Computed values

formula	case	theory	remark	ground-state q_Bader(C) [e]	QTAIM charge of C in the presence of the core hole, including the hole's charge [e]	adsorbate's uptake of Bader electrons in response to core ionisation (overstates the charge transfer)
α-cristobalite SiO2(101) with 4.9 single silanols per nm²	C atom (in CH3O3S; bonded to 3 H and S) of the adsorbed product of the step OH* + MeSO3H → O3SMe* + H2O, coverage 0.61 per nm²	r2SCAN on r2SCAN+rVV10 geometries	the product may have lower forms	-0.16	-1.19	0.08